Computed values

r2SCAN run on Ca₂Pd₇Si₄ (Pmn2₁) finished: heat of formation = -0.80 eV/atom
r2SCAN+U+rVV10 run on LiMn5I12 (C2/m) finished: heat of formation = -0.84 eV/atom
r2SCAN+rVV10 run on AgSe6I2 (P-1) finished: heat of formation = -0.04 eV/atom
r2SCAN run on V₆FeCo (Pm3̄) finished: heat of formation = -0.12 eV/atom
r2SCAN+U run on SrLa2Mn3O9 (P-3m1) finished: heat of formation = -2.87 eV/atom
r2SCAN run on AgIn₆Sn₃ (P2₁/m) finished: heat of formation = 0.05 eV/atom
r2SCAN+rVV10 run on BaAg₂F₅ (C2/m) finished: heat of formation = -2.35 eV/atom
r2SCAN+rVV10 run on Ba3CeCrS6 (R-3c) finished: heat of formation = -2.18 eV/atom
r2SCAN+rVV10 run on K₃Cr₂HfSe₆ (C2/m) finished: heat of formation = -1.26 eV/atom
r2SCAN+U run on Sr₂CeTi₂O₇ (I4/mmm) finished: heat of formation = -3.42 eV/atom
r2SCAN run on Y4In2O (I4/mmm) finished: heat of formation = -1.30 eV/atom
r2SCAN run on ZnSbF7 (Imma) finished: heat of formation = -2.51 eV/atom
r2SCAN run on Ca₄Rh₇Sb₆ (Im3̄m) finished: heat of formation = -0.83 eV/atom
r2SCAN run on Cu4Si (I4/m) finished: heat of formation = -0.05 eV/atom
r2SCAN run on La₃Zn₂Ge₄ (C2/m) finished: heat of formation = -0.81 eV/atom
r2SCAN run on Y5Al2Ge (I4/mcm) finished: heat of formation = -0.51 eV/atom